{"formula": "Cs2PuBr4Cl2", "sg": "C2/m", "xc": "r2SCAN+rVV10", "calculated energy gap [eV]": 1.1}
{"formula": "Rb2US2Br2", "sg": "I4/mmm", "xc": "DFT-HSE06", "calculated energy gap [eV]": 2.5}
{"formula": "ZrTa6C3S6", "sg": "C2/m, no. 12", "xc": "DFT-r2SCAN", "NN Ta–C separation [Å]": 2.21, "NN Ta–S separation [Å]": 2.54, "NN Zr–S separation [Å]": 2.55}
{"formula": "FrH2Cl3", "sg": "C2/c, no. 15", "xc": "r2SCAN+rVV10", "energy above the ground-state hull [meV atom⁻¹]": 0.0, "D_calc [g cm⁻³]": 3.76, "E_form (SOC) [eV per atom]": -1.225}
{"formula": "HfRh6Ge3P", "sg": "P-6m2, no. 187", "xc": "DFT-r2SCAN", "Bader volume averaged over Hf sites [Å3]": 14.7, "Bader volume averaged over Rh sites [Å3]": 15.8, "Bader volume averaged over Ge sites [Å3]": 13.4, "Bader volume averaged over P sites [Å3]": 11.7}
{"formula": "YZnF5", "sg": "C2/c", "xc": "DFT-r2SCAN", "V_zz at the Y nucleus [×10²¹ V/m²]": -6.65, "asymmetry parameter of the electric field gradient at Y": 0.23, "V_zz at the Zn nucleus [×10²¹ V/m²]": 5.35, "asymmetry parameter of the electric field gradient at Zn": 0.65, "size of the Zn NMR quadrupolar coupling C_Q [MHz]": 15.8, "highest pure quadrupole resonance frequency of zinc [MHz]": 4.42}
{"formula": "La3Pd2Zn2Si4", "sg": "Immm, no. 71", "xc": "DFT-r2SCAN", "size of the Zn NMR quadrupolar coupling C_Q [MHz]": 9.65, "highest pure quadrupole resonance frequency of zinc [MHz]": 2.89}
{"formula": "Ca2CrTa2O8", "sg": "P-1", "xc": "r2SCAN+U", "shear elastic modulus [GPa]": 41.5, "Young's modulus (Y) [GPa]": 109, "Poisson's ratio ν": 0.31, "D_calc [g cm⁻³]": 6.25, "incompressibility K [GPa]": 80.6, "universal anisotropy": 2.6}
{"formula": "NaLiFeCl5", "sg": "C2/c, no. 15", "xc": "r2SCAN+U+rVV10", "valence-band separation E_v1 − E_v2 within the VBM spin channel [eV]": 0.00}
{"formula": "CoPtO4", "sg": "P2_1/c, no. 14", "xc": "r2SCAN+U", "density of states at the Fermi level with spin-orbit coupling [per eV per atom]": 0.40}
{"formula": "CuAuIn2", "sg": "Amm2, no. 38", "xc": "DFT-r2SCAN", "electronic DOS at the Fermi energy [per eV per atom]": 0.31}
{"formula": "Th2RuIr3Si4", "sg": "P-4m2, no. 115", "xc": "DFT-r2SCAN", "density of states at the Fermi level with spin-orbit coupling [per eV per atom]": 0.45}